baddeleyite-type HfO2, complex of calcium replacing hafnium and indium replacing hafnium
functional: HSE06
remark: the host may rearrange around Ca_Hf–In_Hf(0)
M_tot (q = 0): 1 μB

wurtzite GaN in P63mc, Be on Ga's site next to Sn on Ga's site
functional: HSE06
M_tot (q = 0): 0 μB

HfZrO4 in Pc, No. 7, complex of tungsten replacing hafnium and yttrium replacing zirconium, ordered alloy phase
functional: HSE06
remark: some electrons of W_Hf–Y_Zr(-4) may be the host's own
M_tot (q = -4): 1 μB

monoclinic ZrO2 in P2_1/c, No. 14, complex of germanium replacing zirconium and scandium replacing zirconium
functional: HSE06
remark: the host may rearrange around Ge_Zr–Sc_Zr(+1)
M_tot (q = +1): 2 μB

monoclinic Ga2O3, complex of zinc replacing gallium and a gallium interstitial
functional: HSE06
M_tot (q = +2): 0 μB

alpha-Al2O3, complex of nitrogen replacing oxygen and zirconium replacing aluminum
functional: HSE06
remark: N_O–Zr_Al(+4) may not be converged; the host may rearrange around N_O–Zr_Al(+4)
M_tot (q = +4): 0 μB

diamond cubic Si in Fd-3m, As on Si's site next to interstitial Ni
functional: HSE06
remark: As_Si–Ni_i(0) is lower with its parts further apart
M_tot (q = 0): 1 μB

4H-SiC, complex of beryllium replacing silicon and magnesium replacing silicon
functional: HSE06
remark: another spin is within 0.1 eV
M_tot (q = -1): 1 μB
M_tot (q = -2): 0 μB